Calculated properties

## MoIr5Al4 (P4/mmm), (101) surface, 11.4 Å film
BEEF-vdW results
near-Fermi-level density of states (DOS, window half-width ≈ 0.2 eV): 0.399 states/eV per atom

## Ga3Ge2Sc3Zn(10-10) slab (P-62m, No. 189), 5.9 Å film
r²SCAN results
near-Fermi-level density of states (DOS, window half-width ≈ 0.2 eV): 0.353 states/eV per atom

## CuGe2PdSr (I-4m2, No. 119)
r²SCAN results
near-Fermi-level density of states (DOS, window half-width ≈ 0.2 eV): 0.452 states/eV per atom

## Cu4PtRh (P4/mmm, No. 123)
PBEsol results
near-Fermi-level density of states (DOS, window half-width ≈ 0.2 eV): 0.764 states/eV per atom
Hill shear modulus: 64.94 GPa
Young's modulus E in the Hill approximation: 175.8 GPa
stiffness matrix element C11: 289.9 GPa
stiffness matrix element C12: 146.6 GPa
stiffness matrix element C13: 186.9 GPa

## Ag2InSr2, thin (101)-oriented layer, about 9 Å thick (on the ordered crystal's own axes)
HSE06 results
near-Fermi-level density of states (DOS, window half-width ≈ 0.2 eV): 0.518 states/eV per atom

## BaCuSi(001) slab (P213, No. 198), 9.8 Å film
r²SCAN results
near-Fermi-level density of states (DOS, window half-width ≈ 0.2 eV): 0.567 states/eV per atom

## Ag2Ca4GaIn(11-20) slab (R-3m, No. 166), 10.4 Å film
LDA results
near-Fermi-level density of states (DOS, window half-width ≈ 0.2 eV): 0.758 states/eV per atom

## Ni3RhSi2(010) slab (Pmc21, No. 26), 20.7 Å film
HSE06 results
near-Fermi-level density of states (DOS, window half-width ≈ 0.2 eV): 0.183 states/eV per atom